Calculated properties

When the gas-phase dissociative electron attachment e⁻ + Rh(C5Me5)(C2H4) → Rh(C2H4) + C5Me5⁻ is calculated with r2SCAN-D4//ωB97X-D3(BJ) (remark: not checked against measurements), the thermodynamic threshold (T = 0 K) is 2.12 eV.

We ran RPBE//r2SCAN+rVV10 on the reaction HCl(g) → Cl(surface) + 1/2 H2(g) on Cl/Mo(100) with 2.5 Cl atoms nm⁻² adsorbed on the originally clean surface (0.79 nm² cell) (remark: r2SCAN+rVV10 missed its lab check; r2SCAN+rVV10's magnetism here may be an artefact) and found that its average ΔE of reaction over the coverage range from zero to the present coverage is -1.96 eV.

When a vacancy on the Ga sublattice in ZnGaInO$_{4}$ [P2/m, no. 10] (with its cations ordered, net spin 1 μB at charge 0 and 0 μB at charge -1) is calculated with r2SCAN + one-dimensional multiphonon theory with HSE06 coupling (remark: one charge is never the lowest (negative U); the same atoms are lower as another defect; the spin is unsure; the carrier changes its orbital on the way; such values missed their lab check badly, and real capture can be far faster), the electron capture cross section by direct multiphonon emission at 300 K for the defect in charge state 0 is 5.1e-17 cm².

We ran HSE06 on r2SCAN geometries on an O atom (bonded to 2 In, 1 Ga and 1 Zn; 3.20 Å from the defect) at interstitial H (charge -1; as a hydroxyl; nearest metals Zn at 2.3 Å, Zn at 2.4 Å, In at 2.7 Å, In at 2.7 Å and In at 3.1 Å) in amorphous oxide with a metal composition of In:Ga:Zn = 5:1:6 (remark: such values missed their lab check; a learned potential made the glass; metals trap two of the electrons, and in HSE06 such forms are almost never as stable as charge +1; includes a lasting rearrangement of the glass; the sign means little, as η is near 1) and found that its ¹⁷O quadrupole coupling constant (C_Q) is -2.79 MHz.

When the reaction [C4H9O3P]H* + HfCl4 → [C4H9O3P]HfCl3* + HCl at a full inhibitor layer of butylphosphonic acid (bound by BuPO3H2 + H* → PC4H10O3* + H2; 5.1 per nm²), less one molecule per cell, on Si(100)-(2×1), with one H on each dimer atom (1.18 nm² cell, gas at 10 Pa) is calculated with transition-state theory on HSE06-D3(BJ)//r2SCAN+rVV10 (remark: not checked against measurements; from a constrained structure, not a true saddle; the products lie above the transition state; with estimated vibrations), the Arrhenius activation energy E$_{a}$ with the adsorbed state as initial state, T = 250 °C is 1.22 eV, the log10 of the rate constant from the adsorbed state in s⁻¹ at 250 °C is 1.4 and the log10 of the reaction probability per surface collision at 250 °C is -6.0.

When the etch step (*O)SiF3 + CF2(g) → SiF3-CF2-*O (CF2 inserting into the Si-O back bond; once the site has reacted with 2 HF) on amorphous SiO$_{2}$ surface with 4.1 OH nm⁻² (at a site where one Si atom starts bonded to F at 1.56, F at 1.57, F at 1.57, O at 1.60 Å, 1.45 nm² cell) is calculated with ωB97M-V//r2SCAN+rVV10 with a CCSD(T) cluster correction (remark: not checked against measurements; one patch of a glass that a learned potential made; one site of one small amorphous model; the surface is metastable, as it has a lower form), the binding energy of the reactant on the surface before reaction (negative if bound) is -0.37 eV and the reaction energy from the separated reactants to the product is -0.56 eV.

When adsorbed Ru(CH$_{3}$C(CH)C(CH$_{2}$)CH$_{3}$) on Ru(10$\bar{1}$5) is calculated with r2SCAN+rVV10//rev-vdW-DF2 (remark: the same calculation in rev-vdW-DF2 missed its lab check), the E$_{f}$ [reference phases: Ru(s), CH$_{4}$(g), H$_{2}$(g)] is 4.13 eV.

When the reaction C4H4N* + H2O → pyrrole + OH* at a full inhibitor layer of pyrrole (bound by pyrrole + OH* → C4H4N* + H2O; 3.3 per nm²) on amorphous HfO2 with 6.7 OH per nm² (1.19 nm² cell, gas at 10 Pa) is calculated with transition-state theory on ωB97M-V//r2SCAN+rVV10 (remark: r2SCAN+rVV10 missed its lab check on layers' densities and losses; a higher saddle may lie on the way; one patch of a glass that a learned potential made; the loss may only thin the layer), the common logarithm of the net per-site reaction rate in s⁻¹ at 150 °C, competition from other reactions ignored is 2.9, the common logarithm of the net per-site reaction rate in s⁻¹ at 250 °C, competition from other reactions ignored is 2.8, the common logarithm of the net per-site reaction rate in s⁻¹ at 350 °C, competition from other reactions ignored is 2.4 and the common logarithm of the net per-site reaction rate in s⁻¹ at 450 °C, competition from other reactions ignored is 2.1.

We ran optB88-vdW//rev-vdW-DF2 on the elementary step Ru(PF$_{3}$)$_{4}$* → Ru(PF$_{3}$)$_{3}$* + PF$_{3}$* on the Ru/Si-terminated (110) surface of RuSi in the CsCl structure type (remark: the same calculation in rev-vdW-DF2 missed its lab check; the saddle has no imaginary mode on a rigid slab) and found that its E$_{a}$ from the adsorbed reactant is 0.00 eV.

We ran HSE06 on r2SCAN geometries on a Zn atom (bonded to 4 O; 2.52 Å from the defect) at interstitial H (charge -1; as a hydroxyl; nearest metals Zn at 2.3 Å, Zn at 2.5 Å, In at 2.5 Å, In at 2.8 Å and Ga at 3.0 Å) in amorphous In-Ga-Zn oxide (In:Ga:Zn = 3:1:1) (remark: such values missed their lab check; a learned potential made the glass; metals trap two of the electrons, and in HSE06 such forms are almost never as stable as charge +1; includes a lasting rearrangement of the glass) and found that its ⁶⁷Zn NMR quadrupolar coupling parameter C_Q is 29.4 MHz.

When the gas-phase dissociative ionization e⁻ + FeCl(CO)3 → FeCl(CO)2⁺ + CO + 2 e⁻ is calculated with B2GP-PLYP-D3(BJ)//ωB97X-D3(BJ) (remark: not checked against measurements; a ground state's spin is unsure), the thermodynamic threshold (T = 0 K) is 9.14 eV.

When Li2PdAl [F-43m] (r2SCAN structure) is calculated with PBEsol, the mean Fermi velocity v$_{F}$ is 9.20 ×10⁵ m/s.

When a Pca2_1 Hf$_{0.5}$Zr$_{0.5}$O$_{2}$ (001) slab in vacuum (6 cation layers) (polar axis c, Hf and Zr in alternate planes, at -3% biaxial strain, with 1 × (OH⁻ added on the positive face and H⁺ added on the negative face) per 25 Å² cell) is calculated with r2SCAN+rVV10 (remark: not checked against measurements), the in-plane stress along the 4.89 Å cell edge in the bulk crystal at the same strain (tensile positive) is -15.29 GPa, the in-plane normal stress of the equally strained bulk transverse to the 4.89 Å lattice vector (positive in tension) is -16.80 GPa, the magnitude of the in-plane shear stress along the 4.89 Å cell edge in the bulk crystal at the same strain is 0.21 GPa, the surface excess stress parallel to the cell edge of length 4.89 Å (positive values indicate tension) is 3.58 N/m, the surface stress σ$_{s}$ perpendicular to the 4.89 Å cell vector (negative if compressive) is 0.43 N/m and the absolute shear surface stress along the 4.89 Å lattice vector is 1.75 N/m.

When an intermediate in the gas-phase formation of Ir(C$_{2}$H$_{5}$)F$_{5}$ and Al(C$_{2}$H$_{5}$)$_{2}$F from IrF$_{6}$ and Al(C$_{2}$H$_{5}$)$_{3}$ via ligand exchange (quartet, whose only reacting bonds are the old Ir-F and the new Al-F) is calculated with ωB97X-D3(BJ), the entropy with respect to the infinitely separated reactants (298 K, 1 bar) is -136.4 J/(mol K), the F–Al bond length for the shorter additional bond between the two reactants is 1.84 Å, the MBO(F–Al) for the shorter additional inter-reactant bond is 0.63, the fluorine–aluminum interatomic distance (longer additional reactant–reactant bond) is 1.85 Å, the F-Al Mayer bond index for the longer of the additional bonds between the reactant fragments is 0.62 and the Hirshfeld charge of the first reactant fragment is -0.63 e.

When aqueous [TeO(H3SiO4)(OH)4]⁻ (octahedral, singlet, ligand bound by 1 O, protonated at O ×3; ligand, in any protonation state: silicate) is calculated with B3LYP-D4/C-PCM with no outer waters, the d(O–H) of the most positively charged hydrogen is 0.969 Å, the ZPVE is 271.1 kJ/mol and the coordination number of Te is 6.

When the reaction Al(CH3)3Cl* + Ti(CH3)Cl2* → Ti(CH3)2Cl2* + Al(CH3)2Cl* on Al-terminated Al3Ti(110) is calculated with harmonic transition-state theory on RPBE//rev-vdW-DF2 (remark: an adsorbate has partly split; the saddle is only one stage's, and another may be higher; DFT didn't follow the whole path), the log10 of the reverse rate coefficient in s⁻¹ per surface site at 300 °C, for unit coverages of the reacting species is 7.8.

We ran PBE0-D3(BJ)//ωB97X-D3(BJ) on the gas-phase dissociative electron attachment e⁻ + SiFCl2I → SiCl2I + F⁻ (remark: not checked against measurements) and found that its thermodynamic threshold (T = 0 K) is 2.95 eV.

We ran LAK on r2SCAN geometries on an O atom (bonded to 2 In, 1 Ga and 1 Zn; 3.99 Å from the defect) at an O vacancy (charge 0; the missing O was bonded to 1 Ga and 2 Zn; nearest metals Zn at 1.5 Å, Ga at 1.6 Å, Zn at 1.8 Å, Zn at 3.4 Å and In at 3.6 Å) in amorphous oxide with a metal composition of In:Ga:Zn = 1:1:4 (remark: such values missed their lab check; a learned potential made the glass) and found that its ¹⁷O quadrupole coupling constant (C_Q) is 3.29 MHz.

When H trapped at a vacancy of Mo in MoP [P$\bar{6}$m2, no. 187] (H next to 2 Mo, including the vacancy's formation, H taken from H2 gas, removed Mo referred to the pure element) is calculated with PBEsol on rescaled r2SCAN geometries (remark: not checked against measurements), the dissolution energy neglecting zero-point vibrations is 2.29 eV and the solution energy including r2SCAN zero-point energy is 2.35 eV.

When a F interstitial defect complexed with substitutional N in Ge (at the measured lattice, charge 0, atom: F with 1 Ge at 1.80 Å, part of the defect) is calculated with r2SCAN ΔSCF (remark: such values missed their lab check, which had only other elements; one k-point can split like atoms by about 0.3 eV), the F 1s core-level binding energy shift relative to interstitial F in charge state -1 is 2.19 eV, the F 1s initial-state CLS vs. F_i (q = -1) is 1.67 eV and the final-state contribution to the F 1s core-level shift relative to interstitial F in charge state -1 is 0.52 eV.

When an O atom (in CH3O3S, which has no bond to the surface; bonded to S; accepting an H bond from O; one of 2 alike) of reacted MeSO3H (split into CH3O3S (with no bond to the surface) and H (on O)) on hydroxylated α-Al$_{2}$O$_{3}$(0001) surface with 15.3 bridging OH groups per nm² (coverage 0.73 per nm²) is calculated with HSE06 ΔSCF on r2SCAN+rVV10 geometries (remark: not checked against measurements; other products may be lower), the O 1s BE shift (ref. S-bonded O in MeSO3H gas) is -2.64 eV.

We ran HSE06 on a N interstitial defect complexed with a H interstitial defect in 4H-SiC [P6$_{3}$mc, no. 186] (4H polytype, charge +1, spin 1/2, about Cs symmetry, nucleus: H with 1 C at 1.09 Å, part of the defect, 1.98 Å from the atom with the most spin) and found that its ¹H isotropic hyperfine coupling constant is -12.4 MHz, its axial component b of the ¹H hyperfine tensor (with A∥ = a + 2b) is 5.69 MHz, its spin density integrated over the atom's Voronoi cell is 0.009 electrons, its spin-up minus spin-down s occupation in the atom's PAW sphere is -0.003 electrons and its PAW-sphere p spin population of the atom is 0.001 electrons.

When tricarbonyl(2,3-dimethylbutadiene)ruthenium adsorbed on a full inhibitor layer of bis(dimethylamino)dimethylsilane (bound by SiMe2(NMe2)2 → SiC4H12N* + C2H6N*; 1.1 per nm²), less one molecule per cell, on bare TiN(100) (1.78 nm² cell) is calculated with transition-state theory on r2SCAN+rVV10 (remark: not checked against measurements; with estimated vibrations), the activation energy for molecular desorption from the Arrhenius equation at 250 °C is 1.71 eV, the log10 A (s⁻¹), molecular desorption, 250 °C is 20.4, the common logarithm of k$_{des}$ in s⁻¹ for the molecularly adsorbed species leaving intact at 150 °C is 0.1, the common logarithm of k$_{des}$ in s⁻¹ for the molecularly adsorbed species leaving intact at 250 °C is 4.0 and the common logarithm of k$_{des}$ in s⁻¹ for the molecularly adsorbed species leaving intact at 350 °C is 6.6.

When the etch step *Rh + *Br → RhBr(g) (the Rh is an adatom, and takes Br from the terrace) on Rh(111) at a terrace loading of 1.0 Br/nm² (0.99 nm² cell) is calculated with r2SCAN+rVV10 (remark: r2SCAN+rVV10's magnetism here may be an artefact; the open-shell product is less sure), the ΔZPE for the step to the separated products is -0.03 eV.

We ran rev-vdW-DF2 on Ir substituting for one Al atom at a depth of 2.1 Å in Al/Ni-terminated NiAl(110) and found that its Ir height above the topmost atoms of the clean surface is -2.12 Å, its distance of Ir from the ideal lattice position is 0.01 Å, its shortest d(Ir–Ni) is 2.52 Å, its shortest d(Ir–Al) is 2.76 Å, its net charge on iridium (Bader partitioning) is -1.28 e and its maximum relaxation distance of any host atom is 0.17 Å.

We ran HSE06 on a C atom occupying a Si lattice site complexed with a B atom occupying a Si lattice site in beta-Si$_{3}$N$_{4}$ (charge +1, spin 1, about Cs symmetry, nucleus: N with 1 B at 1.61 Å and 1 Si at 1.81 Å, with the most spin) and found that its ¹⁴N Fermi contact hyperfine constant is 26.3 MHz, its nitrogen-14 anisotropic hyperfine parameter (A∥ − a)/2 is -20.0 MHz, its quadrupolar coupling constant C$_{Q}$ for nitrogen-14 is -3.25 MHz, its EFG asymmetry parameter η is 0.05, its spin density integrated over the atom's Voronoi cell is 1.545 electrons and its spin-up minus spin-down s occupation in the atom's PAW sphere is 0.039 electrons.

When butylphosphonic acid adsorbed on a-TiO$_{2}$ with a surface OH coverage of 4.1 per nm² (1.46 nm² cell) is calculated with r2SCAN+rVV10 (remark: one patch of a glass that a learned potential made), the nearest-neighbor distance from the molecule's O to surface Ti is 2.06 Å, the nearest-neighbor distance from the molecule's H to surface O is 1.65 Å, the maximum relative elongation of the molecule's O–H bonds on adsorption is 4 % and the net QTAIM (Bader) charge of the adsorbed species is 0.05 e.

When the gas-phase dissociative ionization e⁻ + Nb(NtBu)H2 → Nb(NtBu)H + H⁺ + 2 e⁻ is calculated with CCSD(T)//ωB97X-D3(BJ) (remark: not checked against measurements; some of this molecule's thresholds have a large triples correction), the thermodynamic threshold (T = 0 K) is 16.62 eV.

When the gas-phase reaction Al(CH3CH(CH3)O)(CH3)2 + Si(NH2)4 → Al(NHSi(NH2)3)(CH3)2 + CH3CH(CH3)OH (second reactant: a molecular model of an amino group; surface modeled: silicon nitride) is calculated with ωB97X-D3(BJ), the distance between the Al and O atoms of the reacting bond in the first reactant is 1.70 Å, the Mayer bond order in reactant 1 of the Al–O bond involved in the reaction is 1.14, the Al Hirshfeld charge (first reactant) is 0.61 e, the reacting H-N bond distance in reactant 2 is 1.01 Å and the MBO of the reacting H–N bond in reactant 2 is 0.95.

When P21/c Hf$_{0.5}$Zr$_{0.5}$O$_{2}$ with 6.25% of the cations replaced by Al, charge-balanced by O vacancies at 1.56% site concentration (clamped to the polar phase's (001) plane at +2% biaxial strain, in its own lowest orientation, one quasi-random Hf15Zr15Al2O63 cell) is calculated with r2SCAN (remark: not checked against measurements), the ⟨ε^S⟩, static relative permittivity is 18.4, the static relative permittivity perpendicular to the film, strain fixed, long and twofold axes in-plane is 20.7, the average high-frequency dielectric constant ε$_{∞}$ is 4.57, the smallest principal component of the clamped static dielectric tensor is 15.7, the ε$_{2}$^S (static, ε$_{1}$^S ≤ ε$_{2}$^S ≤ ε$_{3}$^S, principal values) is 18.6 and the largest principal static dielectric constant at fixed strain is 21.0.

When the reaction [C2H3O2]* + Ru(tmm)(CO)3 → [C2H3O2]Ru(tmm)(CO)2* + CO (Ru(tmm)(CO)3 = tricarbonyl(trimethylenemethane)ruthenium) at a full inhibitor layer of acetic acid (bound by AcOH → C2H3O2* + ½ H2; 7.4 per nm²), less one molecule per cell, on bare W(110) surface (1.48 nm² cell) is calculated with r2SCAN+rVV10 (remark: not checked against measurements), the E(adsorbed products) − E(separated reactants) is 1.47 eV and the ΔE$_{r}$ for non-interacting reactants going to non-interacting products is 1.60 eV.

We ran ωB97X-D3(BJ) on gaseous Pt(CO)2(CNMe)⁻ (doublet, anion of: dicarbonyl(methyl isocyanide)platinum) and found that its ZPVE is 1.684 eV.